Ba2HfO4 [I4/mmm, no. 139] by DFT (PBEsol) => theoretical smallest valence-to-conduction band gap at the same k-point 3.603 eV